Calculated properties

With r²SCAN, we obtain for InNb4O5F in No. 123 a resistivity times mean free path along worst axis of 276 ×10⁻¹⁶ Ω m². With r²SCAN+rVV10, we obtain for Ca4AuBiO in No. 107 a resistivity times mean free path along worst axis of 58.8 ×10⁻¹⁶ Ω m². Calculations on Sc2RhGe2 in P4/mbm with r²SCAN yield a resistivity times mean free path along worst axis of 22.3 ×10⁻¹⁶ Ω m². With r²SCAN, we obtain for La2CdIn5 in No. 139 a resistivity times mean free path along worst axis of 17.0 ×10⁻¹⁶ Ω m². With r²SCAN, we obtain for Mg2RhAl in No. 99 a resistivity times mean free path along worst axis of 17.4 ×10⁻¹⁶ Ω m². With r²SCAN, we obtain for Ti4Nb2In in C2/m a resistivity times mean free path along worst axis of 30.4 ×10⁻¹⁶ Ω m² and a spin polarisation of current of -1 %. With r²SCAN, we obtain for Ag5Au4Zn2 in No. 10 a resistivity times mean free path along worst axis of 17.6 ×10⁻¹⁶ Ω m². With r²SCAN+U, we obtain for CaLaFe2O6 in Pmn21 a resistivity times mean free path along worst axis of 41.2 ×10⁻¹⁶ Ω m² and a spin polarisation of current of 100 %. Calculations on Sr4Au2O in No. 139 with r²SCAN yield a resistivity times mean free path along worst axis of 58.8 ×10⁻¹⁶ Ω m². With r²SCAN, we obtain for ZrTiAu2Ge4 in No. 99 a resistivity times mean free path along worst axis of 18.7 ×10⁻¹⁶ Ω m². Calculations on LaIrAuSn2 in No. 129 with r²SCAN yield a resistivity times mean free path along worst axis of 26.8 ×10⁻¹⁶ Ω m². With r²SCAN, we obtain for Ba2Ag6InAl in No. 12 a resistivity times mean free path along worst axis of 29.7 ×10⁻¹⁶ Ω m².